Ba3Au4, (010) film, about 12 Å thick / PBEsol / vacuum work function: 2.72 eV
Pt3In (P63/mmc), (0001) surface, 9.2 Å film / r2SCAN+rVV10 / calculated bandgap: 0.00 eV; vs experimental value: bulk Pt3In (Cu3Au type, Pm-3m): band gap = 0 eV (a metal, no gap)